Calculations on an isolated sheet of ordered BiSbSe0.5S0.5Te2 with PBEsol yield an enthalpy of mixing from the two-dimensional end members BiSbSeTe2 and BiSbSTe2 of the same structure type of 2.235 meV per atom.